First-principles data

We ran vdW-DF3-opt2 on a (001)-oriented surface of TiTa$_5$W$_6$ [Immm] (20.3 Å thick film) and found that its work function φ is 5.0 eV.
We ran SCAN+rVV10 on Hf4Zr3C2N5 [I4mm] and found that its N(E) within ~0.4 eV of E$_F$ is 0.261 states/eV per atom.
We ran PBEsol on La$_4$Ru$_4$SnGeSi$_2$ [I4mm] and found that its polycrystalline longitudinal sound velocity is 4.071 km s⁻¹, its isotropic aggregate V$_S$ is 2.193 km s⁻¹ and its Debye temperature (elastic) is 260.8 K.
We ran HISS on In$_3$Se$_4$ [C2/m] and found that its N(E) within ~0.2 eV of E$_F$ is 0.135 states/eV per atom.
We ran HSE06+D3(BJ) on monoclinic HfTiSnS6 [No. 8] and found that its computed electronic band gap is 1.3 eV.
When CoNiW$_2$P$_4$ [P$\bar{3}$m1] is calculated with r2SCAN, the computed electronic band gap is 0.0 eV.
When bismuth replacing manganese (8-fold site) in La$_3$Mn$_2$Sb$_3$O$_{14}$ [R$\bar{3}$m] (substitution level 1/4) is calculated with r2SCAN, the energy of substitution is 3.3 eV.
When the neutral arsenic vacancy (site 2 of 3) in Ba$_2$MgCu$_3$As$_4$ [P$\bar{4}$m2] (30-site supercell) is calculated with HSE06, the N(E) within ~0.4 eV of E$_F$ is 0.125 states/eV per atom.
When an ultrathin sheet of WMoTe$_4$ [Cmm2] (layer count 2) is calculated with r²SCAN+rVV10, the cleavage energy is 0.3 J/m^2.
We ran HSE06 on a (001)-oriented surface of VNiGe [Pnma] (14.0 Å thick film) and found that its N(E) within ~0.2 eV of E$_F$ is 0.478 states/eV per atom.
When a neutral Au-on-Y antisite in Y2Pt3AuAl4 [P-4m2] (30-atom cell) is calculated with PBEsol, the N(E) within ~0.4 eV of E$_F$ is 0.528 states/eV per atom.
When indium replacing silicon in Fe$_3$Si (triiron silicide) [P6$_3$/mmc] (with 25% indium) is calculated with r2SCAN, the N(E) within ~0.4 eV of E$_F$ is 0.595 states/eV per atom, the electron spin polarization in an energy window around E$_F$ is -33.68 %, the total spin moment per cell is 30.07 μB and the maximum local spin moment is 2.624 μB.